Calculated properties

* AgErSi [P-62m]: MACE-MPA-0 (machine-learned potential) volume 19.7 Å³/atom
* InFe₂Hf₃ [P4/mmm], neutral hafnium self-interstitial (Hfᵢ), 24-atom cell, from the pure elements: AM05 (remark: doubtful: it includes the strain energy of another functional's geometry) formation energy 6.45 eV
* Al₇Ti [C2/m], neutral aluminum vacancy (V_Al) (site 2 of 4), 32-atom cell: PBEsol density of states within about 0.4 eV of the Fermi level 0.518 states/eV per atom
* Tl₂MoNaF₆ [Fm-3m]: PBEsol largest spin moment on one atom 1.880 μB
* CuIr₂Ta [I4/mmm], palladium atom occupying an iridium lattice site (Pd_Ir), 1 in 16: r2SCAN density of states within about 0.4 eV of the Fermi level 0.487 states/eV per atom
* In₂AlSe₃ [P1], atomically thin sheet, 2 layers: vdW-DF-C09 ionization potential 5.61 eV
* SrTeF6 [C2/m]: SevenNet-0 (machine-learned potential) formation energy -2.72 eV/atom
* SnAu₅ [C2/m]: WC formation energy -0.05 eV/atom [expt.: SnAu5 (ζ′, hcp, R32): formation enthalpy = -34.8 kJ/mol, or -0.0601 eV/atom]
* Ga₂In₃Te₅ [C2/m]: r2SCAN+SOC density of states within about 0.4 eV of the Fermi level 0.406 states/eV per atom
* CoRuMgSi(110) surface [F-43m], 6.2 Å film: HSE06 (remark: doubtful: it includes the strain energy of another functional's geometry) surface energy 2.00 J/m2
* AgNa₄Cl₅ [C2/m], tellurium atom occupying a chlorine lattice site (Te_Cl) (site 2 of 3), 1 in 15: r2SCAN net spin moment of the cell 1.002 μB, largest spin moment on one atom 0.454 μB
* V3Al [Pm-3n], Re substituting for Al, 25% Re: vdW-DF3-opt2 density of states within about 0.4 eV of the Fermi level 1.180 states/eV per atom
* IrUSi₃(100) surface [I4mm], 8.2 Å film: PBEsol+D3(BJ) density of states within about 0.2 eV of the Fermi level 1.502 states/eV per atom, spin polarisation near the Fermi level 75.49 %, largest spin moment on one atom 2.060 μB
* MnSc₂Mg₂S₆, (110) surface slab, about 10 Å thick (on the ordered crystal's own axes): PBEsol electron affinity 4.13 eV
* Ge₇SbSSe₆Te [P1], middle pair: r2SCAN+rVV10 (remark: doubtful: the reference from which the result counts may be unsound) interaction energy of the pair (negative for attraction) -0.177 eV
* GaSrN(100) surface [P4/nmm], 13.2 Å film: r2SCAN surface energy 0.97 J/m2
* Ga₃Al₃As₂Sb₄ [C222]: SevenNet-l3i5 (machine-learned potential) elastic Debye temperature 196.0 K
* Ga₂InMg₅ [C222]: PBEsol calculated band gap 0.00 eV
* Ga3Al5PAs7 [Pm], neutral As vacancy (site 7 of 7), 32-atom cell: vdW-DF-cx (remark: doubtful: the moment doesn't fit the electron count, so bands are partly filled on this k-mesh) net spin moment of the cell 0.591 μB, largest spin moment on one atom 0.100 μB
* AlCrSe₃ [Cmc2₁], atomically thin sheet, 1 layer: r2SCAN electron affinity 5.06 eV
* NbFeSe2 [P21/c], Mn substituting for Fe, 1 in 8: rVV10 density of states within about 0.4 eV of the Fermi level 0.565 states/eV per atom, spin polarisation near the Fermi level -12.64 %, net spin moment of the cell 14.04 μB, largest spin moment on one atom 2.428 μB
* GaNbHf₂(110) surface [P4/mmm], 7.3 Å film: HISS (remark: doubtful: it includes the strain energy of another functional's geometry) surface energy 2.03 J/m2
* Zn₂Ni₅As [I4/mmm]: rMS-RPBEl density of states within about 0.2 eV of the Fermi level 0.817 states/eV per atom
* CaBaF₂(10-10) surface [R-3m], 3.8 Å film: HSEsol calculated band gap 0.00 eV